Simulation summary

At the DFT (r2SCAN) level, a ScNiAl(001) slab in Imma (no spin) shows a surface energy of 1.83 J/m2.
According to DFT (r2SCAN), Ir2Ga in P2/m has a density of 17.84 g/cm³, an energy above competing phases of 41 meV/atom, a cohesive energy of 5.95 eV/atom and a states at Fermi level of 0.51 per eV per atom.
According to DFT (r2SCAN), the (231) surface of Zr5W3Re4Si6 in Amm2 has a surface energy of 2.54 J/m2.
At the hybrid DFT (HSE06) level, titanite-type CaSi2O5 shows a calculated least direct gap of 7.19 eV.
According to DFT (r2SCAN), the (011) surface of YZr36Ni11N12 in Pmm2 (no spin) has a surface energy of 1.85 J/m2.
According to DD-RSH-CAM, Mg2C3 in C2/m has a calculated band gap of 2.62 eV.
At the DFT (r2SCAN) level, a CaY4GaS4(001) slab in I4/m (remark: on (001), N next to Y, H to Ga and Y) shows a barrier to splitting adsorbed NH3 in r2SCAN of 0.87 eV and a transition-state energy for splitting NH3 in r2SCAN of -0.09 eV.
At the r2SCAN+rVV10 level, Li2AgAs in Cmcm shows a volume of 17.5 Å³/atom.